Calculated properties

Q: What does DFT (PBE) give for lithium tantalum niobium oxide (Li2TaNbO6) in R-3 (+2% isotropic strain within the (0001) plane)?
A: The strain along the (0001) plane normal is -1.359 %.

Task: estimate the DFT (PBE) result for magnesium tantalum niobium oxide (MgTaNbO6) in P-421m (remark: doubtful: it includes the strain energy of another functional's geometry).
Answer: formation energy -2.7 eV per atom

Task: estimate the DFT (r2SCAN) result for 4H-zinc selenide in P63mc.
Answer: calculated density 5.262 g cm⁻³, average nearest-neighbor distance 2.453 Å, a-axis lattice constant 4.005 Å, lattice parameter c 13.12 Å and average distance from the Se site to its 4 nearest neighbors 2.455 Å
As measured, ZnSe (cubic, F-43m) has a density of 5.266 g/cm³ (300 K).

Task: estimate the PET-OMAD-S (machine-learned potential) result for intermetallic Au4AgIn2Sn in Pmm2 (ε_[100] = -0.75%, uniaxial).
Answer: strain energy per atom 0.087 meV per atom and longitudinal stress in uniaxial tension (+) or compression (−) -0.179 GPa

Task: estimate the PET-OMat-S (machine-learned potential) result for BaScSiH in P-6m2.
Answer: lowest zone-center optical phonon frequency (negative if imaginary) 97.06 cm⁻¹

Task: estimate the PET-OMAD-S (machine-learned potential) result for Sn5SSe4 in R-3m (+1% isotropic strain within the (0001) plane).
Answer: strain energy per atom 0.850 meV per atom and mean biaxial stress (tension positive) 0.540 GPa

Task: estimate the DFT (r2SCAN) result for Cs4CaPb3Br12 in Im-3m.
Answer: theoretical band gap 2.8 eV

Task: estimate the DFT (PBE) result for InAlAsSb in Pmm2 (-1.2% isotropic strain within the (001) plane).
Answer: lowest zone-center optical phonon frequency (negative if imaginary) 55.88 cm⁻¹

Q: What does DFT (PBE) give for a sheet of Pt3SeS5 (+2.25% biaxial strain in its plane) (remark: doubtful)?
A: The CBM depth below vacuum is 4.8 eV.

Task: estimate the rev-vdW-DF2 result for Hf4SSe7 in P3m1.
Answer: formation energy -1.4 eV per atom

Q: What does CHGNet 0.3.0 (machine-learned potential) give for intermetallic CoZn in P-6m2 (+1.5% isotropic strain within the (0001) plane)?
A: The strain energy per atom is 3.799 meV per atom and the mean biaxial stress (tension positive) is 3.195 GPa.

Task: estimate the DFT (PBEsol) result for gallium aluminum phosphide (Ga2AlP3) in P3m1 (-1.2% isotropic strain within the (0001) plane).
Answer: a-axis lattice constant 3.808 Å, lattice parameter c 18.98 Å, calculated density 3.612 g cm⁻³, average nearest-neighbor distance 2.342 Å, shortest center-to-vertex distance in the Ga coordination polyhedron 2.340 Å and longest center-to-vertex distance in the Ga coordination polyhedron 2.357 Å